{"formula": "bare W(110)", "case": "reaction [CH3O3S]* + MoCl5 → Cl* + [CH3O3S]MoCl4* at a full inhibitor layer of methanesulfonic acid (bound by MeSO3H → CH3SO3* + ½ H2; 6.1 per nm²), 1.48 nm² cell", "xc": "r2SCAN+rVV10", "remark": "not checked against measurements; from a constrained structure, not a true saddle", "ΔETS (vs. separated reactants) [eV]": 2.39}
{"formula": "amorphous SiO2 with 4.1 OH/nm²", "case": "reaction O-[C3H9Si]* + Ru(acac)3 → O-Ru(acac)2* + [C3H9Si]acac (Ru(acac)3 = tris(acetylacetonato)ruthenium) at a full inhibitor layer of (dimethylamino)trimethylsilane (bound by SiMe3(NMe2) + H* → SiC3H9* + C2H7N; 2.8 per nm²), less one molecule per cell,, 1.45 nm² cell", "xc": "rev-vdW-DF2//r2SCAN+rVV10", "remark": "not checked against measurements; a higher saddle may lie on the way; one patch of a glass that a learned potential made; the slab has a lower form", "ΔETS (vs. separated reactants) [eV]": 2.84}
{"formula": "amorphous Si3N4 with surface densities of 4.3 NH2 and 4.3 NH per nm²", "case": "reaction N-H* + Hf(NMe2)4 → N-Hf(NMe2)3* + HNMe2 (Hf(NMe2)4 = tetrakis(dimethylamido)hafnium) at a full inhibitor layer of HCOOH (bound by HCOOH + NH2* → CHO2* + NH3; 4.3 per nm²), 1.16 nm² cell", "xc": "r2SCAN+rVV10", "remark": "not checked against measurements; an unconfirmed saddle; its edge-sharing tetrahedra may be unusually reactive; one patch of a glass that a learned potential made; the slab has a lower form", "ΔETS (vs. separated reactants) [eV]": -0.38, "activation barrier from the adsorbed state [eV]": 0.65, "increase in TS energy caused by the inhibitor, relative to the uninhibited surface, each at its best site [eV]": 0.53}
{"formula": "amorphous Al2O3 with 7.2 OH/nm²", "case": "reaction [CH3O3S]* + MoO2Cl2 → Cl* + [CH3O3S]MoO2Cl at a full inhibitor layer of methanesulfonic acid (bound by MeSO3H + OH* → CH3SO3* + H2O; 3.6 per nm²), 1.11 nm² cell", "xc": "r2SCAN+rVV10", "remark": "not checked against measurements; from a constrained structure, not a true saddle; one patch of a glass that a learned potential made; the slab has a lower form; the true top may be higher", "ΔETS (vs. separated reactants) [eV]": 0.10, "activation barrier from the adsorbed state [eV]": 1.03}
{"formula": "bare Ru(0001)", "case": "reaction [C4H11O3P]* + Ru(dmbd)(CO)3 → [C4H11O3P]Ru(dmbd)(CO)2* + CO (Ru(dmbd)(CO)3 = tricarbonyl(2,3-dimethylbutadiene)ruthenium) at a full inhibitor layer of butylphosphonic acid (bound by BuPO3H2 → PC4H10O3* + ½ H2; 5.7 per nm²), less one molecule per cell,, 1.57 nm² cell", "xc": "r2SCAN+rVV10", "remark": "not checked against measurements; a higher saddle may lie on the way; a spectator ligand has slipped on or left its metal; the reference layer relaxed to a lower form", "ΔETS (vs. separated reactants) [eV]": 2.40, "activation barrier from the adsorbed state [eV]": 2.84}
{"formula": "amorphous HfO2 with 6.7 OH per nm²", "case": "reaction Hf(NMe2)4 → HfC8H24N4(H)* (in which the surface's O-H bond parts, with what it took from the surface in brackets; Hf(NMe2)4 = tetrakis(dimethylamido)hafnium) at a full inhibitor layer of (diethylamino)trimethylsilane (bound by SiMe3(NEt2) + H* → SiC3H9* + C4H11N; 2.5 per nm²), less one molecule per cell,, 1.19 nm² cell", "xc": "ωB97M-V//r2SCAN+rVV10", "remark": "not checked against measurements; one patch of a glass that a learned potential made", "ΔETS (vs. separated reactants) [eV]": -0.72, "activation barrier from the adsorbed state [eV]": 0.43, "increase in TS energy caused by the inhibitor, relative to the uninhibited surface, each at its best site [eV]": 1.92}
{"formula": "bare Cu(111)", "case": "reaction [C4H9O3P]H* + Hf(NMe2)4 → [C4H9O3P]Hf(NMe2)3* + HNMe2 (Hf(NMe2)4 = tetrakis(dimethylamido)hafnium) at a full inhibitor layer of butylphosphonic acid (bound by BuPO3H2 → PC4H10O3* + ½ H2; 5.4 per nm²), less one molecule per cell,, 1.48 nm² cell", "xc": "optB88-vdW//r2SCAN+rVV10", "remark": "not checked against measurements; the reference layer relaxed to a lower form", "ΔETS (vs. separated reactants) [eV]": 0.61, "activation barrier from the adsorbed state [eV]": 1.36, "energy change of reaction from isolated reactants to adsorbed products [eV]": 0.60, "reaction energy from the separated reactants to the separated products [eV]": 0.13}
{"formula": "bare TiN(100)", "case": "reaction MoF6 → MoF5* + F* at a full inhibitor layer of acetylacetone (enol) (bound by Hacac → C5H7O2* + ½ H2; 3.4 per nm²), less one molecule per cell,, 1.78 nm² cell", "xc": "r2SCAN+rVV10", "remark": "not checked against measurements; its electronic state is in doubt; other bonds change too", "ΔETS (vs. separated reactants) [eV]": -4.20, "activation barrier from the adsorbed state [eV]": 0.38, "increase in TS energy caused by the inhibitor, relative to the uninhibited surface, each at its best site [eV]": 0.37}